Formula, Symmetry, Theory, ΔH_f [eV per atom]
Sc₂InS, #160, optB88-vdW, -1.30